DFT results

compound; symmetry; theory; vib. free energy (50 K) [meV/atom]; vib. free energy (100 K) [meV/atom]; vib. free energy (200 K) [meV/atom]; vib. free energy (298 K) [meV/atom]; vib. free energy (600 K) [meV/atom]; vib. free energy (1000 K) [meV/atom]
orthorhombic CaZr2TeO8; Cmmm; r²SCAN; 69; 68; 60; 45; -38; -202
orthorhombic Gd3NbO7 (gadolinium niobium oxide); Pnma; r²SCAN; 58; 56; 45; 25; -73; -258
LaCoAl4; Pmma; r²SCAN; 42; 40; 27; 5; -106; -311
rhombohedral tin niobate; R3m; r²SCAN; 63; 61; 50; 31; -63; -243
Ca2RhSnO6; P21/c; r²SCAN; 63; 61; 53; 37; -49; -219
cubic Na2PtH6 (sodium platinum hydride); Fm-3m; r²SCAN; 151; 149; 140; 126; 58; -74
monoclinic CaLa2PdO6 (calcium lanthanum palladium oxide); P21/c; r²SCAN; 57; 55; 45; 26; -70; -254
monoclinic LaBiO2Se; P21/m; r²SCAN; 38; 34; 15; -13; -142; -372
Pr2Zn6Ge3; P-62m; r²SCAN; 25; 20; -3; -37; -185; -442
Gd3Y13O24; C2; r²SCAN; 58; 57; 48; 31; -60; -236
cubic Mg31NiO32 (magnesium nickel oxide); Pm-3m; r2SCAN+U; 74; 74; 70; 59; -8; -152
NaGdCl4; P-1; r2SCAN+rVV10; 27; 22; 0.0; -33; -178; -429
tetragonal AgB2O4; I-42d; r²SCAN; 110; 109; 104; 94; 37; -88
beta-Sn; I41/amd; r²SCAN; 14; 4; -30; -76; -263; -570
orthorhombic Cs3AuSi4 (cesium gold silicide); Pmmn; r²SCAN; 27; 18; -11; -50; -214; -490
tetragonal Si2BAs; I-42d; r²SCAN; 71; 70; 63; 49; -30; -190